Calculated properties

crystal & system & method & remark & result \\
\hline
the aqueous cleavage of the Si-O bond of Si(OH)-O at a corner of the cage Si4O6, whose other corners bear H (a cluster model of SiO2) by water & 3 further explicit waters, in pure water, associative path & r²SCAN-D4/SMD//B3LYP-D4 & this method missed its lab check & Gibbs energy of the reactant complex relative to the separated reactants (25 °C) 8.8 kJ/mol; Gibbs energy of the first transition state relative to the separated reactants (Si-O forms, 25 °C) 36.3 kJ/mol; Gibbs energy of the first intermediate relative to the separated reactants (adduct, 25 °C) 22.9 kJ/mol; Gibbs energy of the second intermediate relative to the separated reactants (adduct, 25 °C) 34.3 kJ/mol; Gibbs energy of the third transition state relative to the separated reactants (Si-O breaks and H transfer, 25 °C) 50.2 kJ/mol; Gibbs energy of the product complex relative to the separated reactants (25 °C) -67.5 kJ/mol \\
aqueous silicon–hydrogen bond oxidation in the SiH(SiH$_3$)$_2$–H cluster model of Si with Br$_2$ as the oxidizer & 3 further explicit waters, etchant at 1 mol/L, one-step oxidation & r²SCAN-D4/SMD//B3LYP-D4 & this method missed its lab check & Gibbs energy of the reactant complex relative to the separated reactants (25 °C) 28.5 kJ/mol; Gibbs energy of the product complex relative to the separated reactants (25 °C) -214.8 kJ/mol \\
aqueous GeH(SiH$_3$)$_2$-SiH$_3$ + HF$_2$⁻ reaction (Ge–Si cleavage, SiGe cluster model) & 3 further explicit waters, etchant at 1 mol/L, direct path with no adduct & ωB97M-V/SMD//B3LYP-D4 & this method missed its lab check & Gibbs energy of the reactant complex relative to the separated reactants (25 °C) 30.2 kJ/mol; Gibbs energy of the transition state relative to the separated reactants (Si-F forms, Ge-F forms, Ge-Si breaks and H transfer, 25 °C) 167.3 kJ/mol; Gibbs energy of the product complex relative to the separated reactants (25 °C) 25.6 kJ/mol \\
OH⁻ attack on Si(OH)$_3$-Cl in water leading to Si–Cl cleavage & 3 further explicit waters, etchant at 1 mol/L, direct path with no adduct & LC-ωPBE-D3(BJ)/SMD//B3LYP-D4 & this method missed its lab check & Gibbs energy of the reactant complex relative to the separated reactants (25 °C) -23.1 kJ/mol; Gibbs energy of the transition state relative to the separated reactants (Si-O forms, Si-Cl breaks and 2 H transfers, 25 °C) 16.3 kJ/mol; Gibbs energy of the product complex relative to the separated reactants (25 °C) -108.4 kJ/mol \\
aqueous cleavage of the Hf-N bond of Hf(NH2)3-NHHf(NH2)3 (a cluster model of a nitrogen-rich nitride of Hf) by H2O2 (keeping its O-O bond) & 3 further explicit waters, etchant at 1 mol/L, a path on which the metal first binds the new group & LC-ωPBE-D3(BJ)/SMD//B3LYP-D4 & this method missed its lab check; includes the metal's uptake of water; the metal may hold too few waters; forms with a further bridge, which can be much lower, were left out & Gibbs energy of the reactant complex relative to the separated reactants (25 °C) -351.1 kJ/mol; Gibbs energy of the first transition state relative to the separated reactants (Hf-O forms, 25 °C) -339.5 kJ/mol; Gibbs energy of the first intermediate relative to the separated reactants (with the bond whole and a new group other than water on the metal, 25 °C) -424.5 kJ/mol; Gibbs energy of the second transition state relative to the separated reactants (Hf-O forms, 25 °C) -399.7 kJ/mol; Gibbs energy of the second intermediate relative to the separated reactants (with the bond whole and a new group other than water on the metal, 25 °C) -505.2 kJ/mol; Gibbs energy of the product complex relative to the separated reactants (25 °C) -457.5 kJ/mol \\
aqueous Si(OH)$_2$F-OSiH$_3$ + OH⁻ reaction (Si–O cleavage, SiO$_2$ cluster model) & 2 further explicit waters, etchant at 1 mol/L, associative path & ωB97M-V/SMD//B3LYP-D4 & this method missed its lab check & Gibbs energy of the reactant complex relative to the separated reactants (25 °C) -36.0 kJ/mol; Gibbs energy of the first transition state relative to the separated reactants (Si-O forms, 25 °C) 19.8 kJ/mol; Gibbs energy of the intermediate relative to the separated reactants (adduct, 25 °C) -40.8 kJ/mol; Gibbs energy of the second transition state relative to the separated reactants (Si-O breaks, 25 °C) -8.6 kJ/mol; Gibbs energy of the product complex relative to the separated reactants (25 °C) -30.5 kJ/mol \\
the aqueous cleavage of the Si-N bond of Si(NH2)3-NH2 (a cluster model of silicon nitride) by water (helped by H2SO4) & 3 further explicit waters, etchant at 1 mol/L, its parts already together, associative path & r²SCAN-D4/SMD//B3LYP-D4 & this method missed its lab check & Gibbs energy of the reactant complex relative to the separated reactants (25 °C) -46.8 kJ/mol; Gibbs energy of the first transition state relative to the separated reactants (Si-O forms, 25 °C) -35.4 kJ/mol; Gibbs energy of the first intermediate relative to the separated reactants (adduct, 25 °C) -79.0 kJ/mol; Gibbs energy of the second intermediate relative to the separated reactants (adduct, 25 °C) -106.8 kJ/mol; Gibbs energy of the third transition state relative to the separated reactants (2 H transfers, 25 °C) -105.2 kJ/mol; Gibbs energy of the third intermediate relative to the separated reactants (adduct, 25 °C) -127.4 kJ/mol \\
Zn-O bond-breaking reaction between HCl and Zn(OH)(H$_2$O)$_2$-OIn(OH)$_2$(H$_2$O) in water (model cluster for oxides of In, Ga, Zn or Sn, including IGZO and ITO) & 3 further explicit waters, etchant at 1 mol/L, its parts already together, a path on which the metal first binds the new group & ωB97M-V/SMD//B3LYP-D4 & this method missed its lab check; includes the metal's uptake of water; the metal may hold too few waters; forms with a further bridge, which can be much lower, were left out & Gibbs energy of the reactant complex relative to the separated reactants (25 °C) -56.4 kJ/mol; Gibbs energy of the first transition state relative to the separated reactants (Zn-Cl forms, 25 °C) -51.0 kJ/mol; Gibbs energy of the intermediate relative to the separated reactants (with the bond whole and a new group other than water on the metal, 25 °C) -80.0 kJ/mol; Gibbs energy of the second transition state relative to the separated reactants (Zn-O breaks, 25 °C) -52.2 kJ/mol; Gibbs energy of the product complex relative to the separated reactants (25 °C) -71.7 kJ/mol \\
the aqueous cleavage of the Si-O bond of Si(OH)3-OHf(OH)3 (a cluster model of a silicate of Hf) by water & 3 further explicit waters, in pure water, associative path & r²SCAN-D4/SMD//B3LYP-D4 & this method missed its lab check; includes the metal's uptake of water; the metal may hold too few waters; forms with a further bridge, which can be much lower, were left out & Gibbs energy of the reactant complex relative to the separated reactants (25 °C) -53.4 kJ/mol; Gibbs energy of the first transition state relative to the separated reactants (Si-O forms and H transfer, 25 °C) 16.9 kJ/mol; Gibbs energy of the intermediate relative to the separated reactants (adduct, 25 °C) -3.0 kJ/mol; Gibbs energy of the second transition state relative to the separated reactants (Si-O breaks, 25 °C) 9.0 kJ/mol; Gibbs energy of the product complex relative to the separated reactants (25 °C) -28.2 kJ/mol \\
aqueous wet-etch step in which water, with help from NH$_3$, breaks the Si-O bond of the low-k OSG model Si(OSiH$_3$)$_2$(CH$_3$)-OSiH$_3$ & 3 further explicit waters, etchant at 1 mol/L, associative path & LC-ωPBE-D3(BJ)/SMD//B3LYP-D4 & this method missed its lab check & Gibbs energy of the reactant complex relative to the separated reactants (25 °C) 31.3 kJ/mol; Gibbs energy of the first transition state relative to the separated reactants (Si-O forms and H transfer, 25 °C) 66.0 kJ/mol; Gibbs energy of the intermediate relative to the separated reactants (adduct, 25 °C) 55.9 kJ/mol; Gibbs energy of the second transition state relative to the separated reactants (Si-O breaks, 25 °C) 76.7 kJ/mol; Gibbs energy of the product complex relative to the separated reactants (25 °C) 25.8 kJ/mol \\
the aqueous cleavage of the Si-O bond of Si(OH)2-O in the ring Si(OH)2O(Si(OH)2O)3 (a cluster model of SiO2) by HF & 3 further explicit waters, etchant at 1 mol/L, associative path & r²SCAN-D4/SMD//B3LYP-D4 & this method missed its lab check & Gibbs energy of the reactant complex relative to the separated reactants (25 °C) -6.5 kJ/mol; Gibbs energy of the first transition state relative to the separated reactants (Si-F forms and H transfer, 25 °C) 44.7 kJ/mol; Gibbs energy of the first intermediate relative to the separated reactants (adduct, 25 °C) 9.8 kJ/mol; Gibbs energy of the second intermediate relative to the separated reactants (adduct, 25 °C) 26.0 kJ/mol; Gibbs energy of the third intermediate relative to the separated reactants (adduct, 25 °C) 22.4 kJ/mol; Gibbs energy of the fourth transition state relative to the separated reactants (Si-O breaks, 25 °C) 26.2 kJ/mol \\
H$_3$PO$_4$-promoted Si–N hydrolysis of the silicon nitride model cluster Si(NH$_2$)$_2$F-NHSiH$_3$ in water & 3 further explicit waters, etchant at 1 mol/L, associative path & r²SCAN-D4/SMD//B3LYP-D4 & this method missed its lab check & Gibbs energy of the reactant complex relative to the separated reactants (25 °C) 7.6 kJ/mol; Gibbs energy of the first transition state relative to the separated reactants (Si-O forms, 25 °C) 16.1 kJ/mol; Gibbs energy of the first intermediate relative to the separated reactants (adduct, 25 °C) -22.6 kJ/mol; Gibbs energy of the second transition state relative to the separated reactants (2 H transfers, 25 °C) -19.4 kJ/mol; Gibbs energy of the second intermediate relative to the separated reactants (adduct, 25 °C) -64.6 kJ/mol; Gibbs energy of the third transition state relative to the separated reactants (Si-O forms, 25 °C) -40.4 kJ/mol \\
aqueous-phase Ge–Ge cleavage reaction of GeH$_2$(OH)-GeH$_3$ (a cluster model for Ge) with F⁻ & 3 further explicit waters, etchant at 1 mol/L, associative path & PBE0-D3(BJ)/SMD//B3LYP-D4 & this method missed its lab check & Gibbs energy of the reactant complex relative to the separated reactants (25 °C) 27.1 kJ/mol; Gibbs energy of the first intermediate relative to the separated reactants (adduct, 25 °C) 52.7 kJ/mol; Gibbs energy of the second transition state relative to the separated reactants (Ge-Ge breaks, 25 °C) 116.7 kJ/mol; Gibbs energy of the second intermediate relative to the separated reactants (with the bond broken and a new group on the center, 25 °C) 110.5 kJ/mol; Gibbs energy of the third intermediate relative to the separated reactants (with the bond broken and a new group on the center, 25 °C) 116.3 kJ/mol; Gibbs energy of the fourth transition state relative to the separated reactants (H transfer, 25 °C) 127.7 kJ/mol \\
SiGe cluster model Ge(SiH$_3$)F$_2$-H undergoing Ge-H oxidation by H$_2$O$_2$ in water & 3 further explicit waters, etchant at 1 mol/L, multistep oxidation & r²SCAN-D4/SMD//B3LYP-D4 & this method missed its lab check & Gibbs energy of the reactant complex relative to the separated reactants (25 °C) 17.3 kJ/mol; Gibbs energy of the intermediate relative to the separated reactants (adduct, 25 °C) 28.9 kJ/mol; Gibbs energy of the second transition state relative to the separated reactants (H-O forms, Ge-H breaks and O-O breaks, 25 °C) 82.1 kJ/mol; Gibbs energy of the product complex relative to the separated reactants (25 °C) -367.3 kJ/mol \\
the aqueous cleavage of the Sn-O bond of Sn(CH3)(OH)2-OSn(OH)2CH3 (a cluster model of a tin-oxo resist) by HO2⁻ (keeping its O-O bond) & 3 further explicit waters, etchant at 1 mol/L, a path on which the metal first binds the new group & PBE0-D3(BJ)/SMD//B3LYP-D4 & this method missed its lab check; includes the metal's uptake of water; the metal may hold too few waters; forms with a further bridge, which can be much lower, were left out & Gibbs energy of the reactant complex relative to the separated reactants (25 °C) -32.6 kJ/mol; Gibbs energy of the first transition state relative to the separated reactants (Sn-O forms, 25 °C) -21.5 kJ/mol; Gibbs energy of the first intermediate relative to the separated reactants (with the bond whole and a new group other than water on the metal, 25 °C) -27.2 kJ/mol; Gibbs energy of the second transition state relative to the separated reactants (2 H transfers, 25 °C) -13.3 kJ/mol; Gibbs energy of the second intermediate relative to the separated reactants (with the bond whole and a new group other than water on the metal, 25 °C) -38.0 kJ/mol; Gibbs energy of the product complex relative to the separated reactants (25 °C) -22.1 kJ/mol \\
cleavage of the Si–O bond in Si(OH)$_3$-OH by aqueous HF & 1 further explicit water, etchant at 1 mol/L, associative path & ωB97M-V/C-PCM//B3LYP-D4 & this method missed its lab check & Gibbs energy of the reactant complex relative to the separated reactants (25 °C) 22.6 kJ/mol; Gibbs energy of the first transition state relative to the separated reactants (Si-F forms and 2 H transfers, 25 °C) 86.9 kJ/mol; Gibbs energy of the intermediate relative to the separated reactants (adduct, 25 °C) 22.7 kJ/mol; Gibbs energy of the second transition state relative to the separated reactants (Si-O breaks, 25 °C) 22.3 kJ/mol; Gibbs energy of the product complex relative to the separated reactants (25 °C) -8.3 kJ/mol \\